DFT results

With rev-vdW-DF2 with spin-orbit coupling, we obtain for a 5-layer stack of WS2 in AbA BaB AcA CaC AcA stacking (site letters run upward through the stack, cations lowercase and anions uppercase) (remark: not checked against measurements) an E_C − E_vac,top at 0.53 of the Γ→K path of -4.403 eV, a share of the CBM partial charge density in layer 1 from the bottom of 10 %, a share of the CBM partial charge density in layer 2 from the bottom of 46 %, a share of the CBM partial charge density in layer 3 from the bottom of 31 %, a share of the CBM partial charge density in layer 4 from the bottom of 8 % and a share of the CBM partial charge density in layer 5 from the bottom of 4 %.
With r²SCAN+rVV10, we obtain for a 5-layer stack of MoS2 in AbA CaC BcB CbC BcB stacking (sites lettered from the bottom, anions in capitals) (remark: not checked against measurements) an E_C − E_vac,top at 0.53 of the Γ→K path of -4.401 eV, a share of the CBM partial charge density in layer 1 from the bottom of 2 %, a share of the CBM partial charge density in layer 2 from the bottom of 11 %, a share of the CBM partial charge density in layer 3 from the bottom of 34 %, a share of the CBM partial charge density in layer 4 from the bottom of 38 % and a share of the CBM partial charge density in layer 5 from the bottom of 15 %.
Calculations on a 5-layer stack of BN in Ab Bc Ca Ab Ba stacking (site letters run upward through the stack, cations lowercase and anions uppercase) with rev-vdW-DF2 with spin-orbit coupling (remark: not checked against measurements) yield a vacuum-aligned CBM at M (top-side vacuum reference) of -1.752 eV, a share of the CBM partial charge density in layer 1 from the bottom of 1 %, a share of the CBM partial charge density in layer 2 from the bottom of 6 %, a share of the CBM partial charge density in layer 3 from the bottom of 22 %, a share of the CBM partial charge density in layer 4 from the bottom of 46 % and a share of the CBM partial charge density in layer 5 from the bottom of 26 %.
With r²SCAN+rVV10, we obtain for a 5-layer stack of WSe2 in AbA BcB CaC BcB CaC stacking (site letters run upward through the stack, cations lowercase and anions uppercase) (remark: not checked against measurements) an E_C − E_vac,top at 0.56 of the Γ→K path of -3.843 eV, a share of the CBM partial charge density in layer 1 from the bottom of 16 %, a share of the CBM partial charge density in layer 2 from the bottom of 29 %, a share of the CBM partial charge density in layer 3 from the bottom of 26 %, a share of the CBM partial charge density in layer 4 from the bottom of 22 % and a share of the CBM partial charge density in layer 5 from the bottom of 6 %.